Computed values

Sn2MoO6 (Cc) by r2SCAN+U → shear modulus 99 GPa, Young's modulus E 258 GPa
Be2CaN2 (I4/mcm) by r2SCAN → shear modulus 70 GPa, Young's modulus E 176 GPa
HfAsTe (Immm) by r2SCAN+rVV10 → shear modulus 68 GPa, Young's modulus E 165 GPa
PbCo4MnY12 (Immm) by r2SCAN → shear modulus 31 GPa, Young's modulus E 78 GPa
Al2MgTe4 (I-4) by r2SCAN+rVV10 → shear modulus 17 GPa, Young's modulus E 44 GPa
Fe2NbLiSiP (P4/nmm) by r2SCAN → shear modulus 67 GPa, Young's modulus E 167 GPa
Cu3ScTi3O9 (P3) by r2SCAN → shear modulus 42 GPa, Young's modulus E 111 GPa
AlMnB (C2/m) by r2SCAN → shear modulus 133 GPa, Young's modulus E 305 GPa
Fe10V2Lu (Immm) by r2SCAN → shear modulus 77 GPa, Young's modulus E 194 GPa
Cr6NiMgLi6O14 (R-3) by r2SCAN+U → shear modulus 96 GPa, Young's modulus E 237 GPa
Cd4TeSeS2 (I-42m) by r2SCAN+rVV10 → shear modulus 15 GPa, Young's modulus E 40 GPa
MgVSiO4 (Pnma) by r2SCAN → shear modulus 77 GPa, Young's modulus E 194 GPa
TaAu2 (P6/mmm) by r2SCAN → shear modulus 65 GPa, Young's modulus E 177 GPa
AuPd6Fe (C2/m) by r2SCAN → shear modulus 52 GPa, Young's modulus E 143 GPa
IrRb3O4 (I4/mmm) by r2SCAN → shear modulus 19 GPa, Young's modulus E 49 GPa
InNi2V2 (P4/mbm) by r2SCAN → shear modulus 60 GPa, Young's modulus E 158 GPa
NiCuO3 (R-3) by r2SCAN → shear modulus 72 GPa, Young's modulus E 194 GPa
Tc2CrO2F7 (C2/c) by r2SCAN+U → shear modulus 43 GPa, Young's modulus E 93 GPa
SO2 (Aea2) by r2SCAN+rVV10 → shear modulus 6 GPa, Young's modulus E 16 GPa
SnPa (Immm) by r2SCAN+rVV10 → shear modulus 33 GPa, Young's modulus E 85 GPa
NiAs-type MgS (P6_3/mmc) by r2SCAN → shear modulus 49 GPa, Young's modulus E 121 GPa
FePO4 (Pbca) by r2SCAN+U → shear modulus 13 GPa, Young's modulus E 24 GPa
BeSrSi (P6_3/mmc) by r2SCAN → shear modulus 51 GPa, Young's modulus E 118 GPa
Al2Co10Y (Immm) by r2SCAN → shear modulus 59 GPa, Young's modulus E 157 GPa